Calculated properties

Within CHGNet 0.3.0+D3(BJ) (machine-learned potential), SrCaTi₂O₆ (#63) (+2% biaxial strain parallel to (001), zero out-of-plane strain) is found to have an elastic strain energy of 10.39 meV per atom and a mean in-plane normal stress in the tension-positive convention of 6.946 GPa.
BaPbZr2O6 (I4mm) was studied in DFT (PBEsol), where its lowest q = 0 optical phonon frequency ν_opt (minus sign if imaginary) equals -60.32 1/cm, its orientationally averaged electronic relative permittivity ε_r,∞ equals 5.534, its n_∞ (orientational average) equals 2.353 and its linear birefringence (e-ray index minus o-ray index) equals -0.028.
Within DFT-LDA, an atomically thin sheet of TaTeSe (remark: without LO-TO splitting) is found to have a top zone-centre optical mode of 245 1/cm.
W₂SSeTe₂ (#156) was studied in DFT-LDA, where its atomic volume equals 21.0 Å^3/atom.
Within MACE-MPA-0 (machine-learned potential), HfTi₂WN₄ (#156) (pressurized to 4.5 GPa) is found to have an atomic volume of 10.0 Å^3/atom.
Within DFT (PBE), YVCo₃B (#191) is found to have a maximum local spin moment of 0.000 μB.
Within PET-OMat-S (machine-learned potential), Mg₂ScTa (#25) is found to have a lowest q = 0 optical phonon frequency ν_opt (minus sign if imaginary) of 97.84 1/cm.
An atomically thin sheet of ordered In₀.₅Ga₀.₅Se was studied in DFT (PBE), where its electron affinity (EA) equals 4.42 eV.
NaBi (#123) (pressurized to 0.5 GPa) was studied in r2SCAN meta-GGA, where its atomic volume equals 27.9 Å^3/atom.
ordered CdS₀.₅Se₀.₅ (#156) was studied in HSE06 hybrid DFT, where its calculated band gap equals 1.76 eV.
InGa₃Al₂N₆ (#156) (+2% biaxial strain parallel to (112̄0), zero out-of-plane strain) was studied in PET-MAD-S 1.6 (machine-learned potential), where its elastic strain energy equals 12.50 meV per atom and its mean in-plane normal stress in the tension-positive convention equals 8.230 GPa.
Within MACE-MPA-0 (machine-learned potential), LiInO₂ (#166) (remark: without LO-TO splitting) is found to have a top zone-centre optical mode of 474 1/cm.
An atomically thin sheet of PtSSe was studied in DFT-LDA, where its calculated min. direct gap equals 1.520 eV.
InGa2N3 (P3m1) was studied in PET-OMat-S (machine-learned potential), where its bulk modulus B equals 144 GPa.
Ba₂TiVS₆ (#164) was studied in PET-OMAD-S (machine-learned potential), where its atomic volume equals 21.3 Å^3/atom.
ordered W₀.₄Mo₀.₆N (#187) was studied in PET-MAD-S 1.6 (machine-learned potential) (remark: without LO-TO splitting), where its top zone-centre optical mode equals 516 1/cm.
beta-MgCl2 (P-3m1) (+0.5% biaxial strain in the (0001) plane) was studied in rVV10, where its lowest q = 0 optical phonon frequency ν_opt (minus sign if imaginary) equals 153.5 1/cm.
Within PET-OMat-S+D3(BJ) (machine-learned potential), Ge₂SnSiO₈ (#6) is found to have an atomic volume of 9.8 Å^3/atom.
Li₃Co₂NiO₆ (#12) was studied in DFT (PBEsol), where its minimum distance from Li to its nearest neighbors equals 2.004 angstrom and its distance from lithium to the furthest atom in its first coordination sphere equals 2.210 angstrom.
WNbCN (#25) was studied in DFT (PBE), where its atomic volume equals 10.8 Å^3/atom.
Within RPBE, ScTaInC (#187) (P6̄m2 ordered phase, 0% dissimilar pairs) is found to have a density of states within about 0.4 eV of the Fermi energy of 0.437 states/eV per atom.
LaYN₂ (#12) ([010], [001] shear strain component = +2.25%) was studied in r2SCAN meta-GGA, where its calculated band gap equals 0.48 eV.
HfZrTiSiO₈ (#119) (+1.6% (001) biaxial strain) was studied in CHGNet 0.3.0 (machine-learned potential), where its elastic strain energy equals 5.395 meV per atom and its mean in-plane normal stress in the tension-positive convention equals 4.417 GPa.
ZrNbO4 (R-3m) was studied in DFT (PBE), where its density of states within about 0.2 eV of the Fermi energy equals 0.918 states/eV per atom.
Ga₃N₂P (#156) (+1.2% (0001) biaxial strain) was studied in DFT-LDA, where its density of states within about 0.4 eV of the Fermi energy equals 0.045 states/eV per atom.
Within PET-OMat-S (machine-learned potential), Ti₂Nb₃CrN₆ (#156) (remark: without LO-TO splitting) is found to have a top zone-centre optical mode of 558 1/cm.
MgSnP2 (I-42d) was studied in DFT (PBEsol), where its lowest q = 0 optical phonon frequency ν_opt (minus sign if imaginary) equals 80.41 1/cm.
An atomically thin sheet of GaSbSe₃ was studied in HSE06 hybrid DFT, where its calculated band gap equals 0.00 eV.
In₂CuO₄ (#139) was studied in PW91, where its density of states within about 0.2 eV of the Fermi energy equals 0.105 states/eV per atom.
Within DFT (PBEsol), Cr₂VTe₄ (#12) (-3% biaxial strain parallel to (001), zero out-of-plane strain) is found to have a mean NN distance of 2.642 angstrom, a minimum distance from Cr to its nearest neighbors of 2.632 angstrom and a distance from chromium to the furthest atom in its first coordination sphere of 2.923 angstrom.
Within DFT (PBEsol), FeCo₂ (#160) (+3% (101̄0) biaxial strain) is found to have a magnetic moment of 1.93 μB per atom.
An atomically thin sheet of MoSeTe was studied in DFT (PBEsol), where its calculated band gap equals 1.36 eV.